Crystal	Space group	System	Theory	Remark	Result
zinc telluride (ZnTe)	-	O_i diffusion, zinc-blende, 2- charge state	DFT (r2SCAN)	this method missed its lab check	migration barrier (in all three dimensions) 1.91 eV
tetragonal GeO2	P42/mnm	S_i diffusion, rutile, 2+ charge state	DFT (r2SCAN)	-	migration barrier (along [1 1 0]) 2.32 eV; upper bound on the migration barrier (in all three dimensions) 2.51 eV